First-principles data

compound & symmetry & case & method & remark & classical thermal barrier for electron capture from the 1D configuration-coordinate model, starting charge state 0 [eV] & Marcus electron-capture barrier, q = 0 [eV] \\
\hline
cubic yttrium(III) oxide & No. 206 & Sc_Y center, on the Y site with 6 O neighbours at a mean 2.28 Å, net spin 0 μB at charge 0 and 1 μB at charge -1 & hybrid DFT (HSE06) & from an extrapolated curve; such barriers missed their lab check, and real ones can be far lower & 0.22 & 0.22 \\